the gas-phase dissociation SiMe2Et⁺ → SiMe2⁺ + C2H5 was studied in ωB97M-V//ωB97X-D3(BJ) (remark: not checked against measurements), where its energy of dissociation at 0 K equals 4.15 eV.
CCN* on Al-terminated Al₃Ta(110) was studied in rev-vdW-DF2 (remark: this method missed its lab check), where its E_form (ref. CH₄(g), NH₃(g), H₂(g)) equals 3.61 eV.
Within LAK, L12 AgPt₃ (Pm-3m) (remark: not checked against measurements) is found to have a ρ₀λ product (constant mean free path approximation) of 7.12 ×10⁻¹⁶ Ω m².
Within B2GP-PLYP-D3(BJ)//ωB97X-D3(BJ), the gas-phase ion-pair formation e⁻ + Mo(C4H6) → Mo⁻ + 1,3-C4H6⁺ + e⁻ (ligand: butadiene) (remark: not checked against measurements; a ground state's spin is unsure) is found to have a thermochemical reaction threshold ΔE(0 K) of 9.65 eV.
The reaction pyridine → C5H5N* (in which the surface's Si-Si bond parts) on dimerized Si(100)-(2×1) surface saturated with one H atom per dimer atom (1.18 nm² surface unit cell) was studied in HSE06-D3(BJ)//r2SCAN+rVV10 (remark: not checked against measurements), where its reaction energy from the separated reactants to the adsorbed products equals -0.20 eV.
Within HSE06 on r2SCAN geometries, an In atom (bonded to 5 O at 2.02 to 2.27 Å) in glassy In₂O₃ (no defects, quench #2) (remark: such values missed their lab check, which had only other elements; a learned potential made the glass) is found to have a QCC C_Q for In-115 of 168 MHz.
w-GaN:Y with Y at 33.3% of cation sites ((0001) film, +2% biaxial strain, one Ga₃₂Y₁₆N₄₈ SQS) was studied in r2SCAN+rVV10 (remark: this method missed its lab check), where its ε_xx^∞ (x ⊥ c) equals 6.12 and its ion-clamped dielectric constant parallel to c equals 6.09.
An O atom (neighbours In at 2.09 Å (which has 6 O), In at 2.14 Å (6 O), In at 2.15 Å (5 O), Zn at 2.15 Å (5 O)) in amorphous In-Ga-Zn-O (In:Ga:Zn = 2:2:1) (no defects, quench #2) was studied in r2SCAN ΔSCF (remark: not checked against measurements; a learned potential made the glass), where its O 1s core-level binding energy shift relative to the O average in the defect-free film equals -0.04 eV.
H interstitial in 1:3:2 (In:Ga:Zn) amorphous In-Ga-Zn oxide (168-atom cell, configuration 2) was studied in HSE06 + transition-state theory with r2SCAN prefactors (remark: a learned potential made the glass; the activation energy is too high, to judge by measurements), where its Arrhenius E_a of defect diffusivity D, charge +1, 100–400 °C equals 1.36 eV and its log10 of the frequency factor D_0 for diffusion in cm²/s, charge +1, 100–400 °C equals -0.7.
A surface Zn atom (bonded to 3 O, and to O of the adsorbate; 1.7 Å below the adsorbate-free surface's top heavy atom) beside intact adsorbed HCOOH on pristine am-InGaZnO₄ surface (θ = 0.86 nm⁻²) was studied in r2SCAN on r2SCAN+rVV10 geometries (remark: one small patch, and a learned potential made the glass; at best metastable, as a reacted form is lower), where its ground-state Bader charge of Zn equals 1.30 e and its atoms-in-molecules (AIM) charge on Zn with the core vacancy present and its charge counted equals 1.90 e.
the gas-phase dissociative ionization e⁻ + Ta(NtBu)(NH2)2 → Ta(NH2)2 + NtBu⁺ (rearranged) + 2 e⁻ was studied in B2GP-PLYP-D3(BJ)//ωB97X-D3(BJ) (remark: not checked against measurements), where its thermochemical reaction threshold ΔE(0 K) equals 12.27 eV.
Within r2SCAN ΔSCF on r2SCAN+rVV10 geometries, a surface N atom (bonded to 3 H; 2.8 Å above the adsorbate-free surface's top heavy atom) beside reacted HF (split into F (on Al) and H (on N)) on AlN(0001), with NH2 on three in four of the top Al atoms and NH3 on the rest (coverage 1.00 per nm²) (remark: its lab check passed, but had no case like this; the slab has an unscreened polarization field; the slab's own field lowers the top's lines by roughly 0.55 eV against the substrate's; other products may be lower) is found to have a binding energy E_b of the nitrogen 1s level with respect to the vacuum level of the surface without adsorbates (calibrated to one measured line) of 403.77 eV, a N 1s CLS relative to the substrate component of 3.07 eV and a N 1s initial-state shift vs. the substrate line of 0.80 eV.